Calculated properties

| crystal | symmetry | functional | valence-band spin splitting [meV] | spin splitting of the conduction band [meV] |
|---|---|---|---|---|
| RbV3O6(SeO3)2 | P63 | r²SCAN with spin–orbit coupling | 0.00 | 0.00 |